Calculated properties

- HfZrO4 (space group Pc), Sr on Hf's site, net spin 0 μB at charge 0 and 1 μB at charge -1: hybrid DFT (HSE06) (remark: a lower electronic state was found; one charge is never the lowest (negative U); from an extrapolated curve; such barriers missed their lab check, and real ones can be far lower) classical capture barrier from the configuration-coordinate curves (electron capture at charge 0) 0.00 eV, Marcus capture barrier (electron capture at charge 0) 0.07 eV